Calculated properties

1. Sn2Ge2SeS2Te [P1]: PBE (remark: doubtful: it includes the strain energy of another functional's geometry) E − E(Pm order, 67% unlike pairs) 2.350 meV per atom